Compound, Case, Theory, Remark, Quadrupole coupling C_Q of ¹⁷O [MHz], Field-gradient asymmetry η
amorphous InGaZnO4 (cooled at 270 K/ps), "O atom (bonded to 3 In and 1 Zn at 1.94 to 2.33 Å), defect-free, quenched sample 5", r2SCAN, such values missed their lab check; a learned potential made the glass, 2.01, 0.42
amorphous InGaZnO_x (In/Ga/Zn molar ratio 3/2/1), "O atom (neighbours Ga at 1.83 Å (which has 4 O), Ga at 1.88 Å (4 O), Ga at 1.92 Å (5 O); 2.4 Å from the defect) at an O vacancy (charge 0; the missing O was bonded to 2 In and 2 Ga; nearest metals In at 1.9 Å, Ga at 2.2 Å, In at 2.3 Å, Ga at 2.4 Å and In at 2.9 Å)", LAK on r²SCAN geometries, such values missed their lab check; a learned potential made the glass, 5.34, 0.50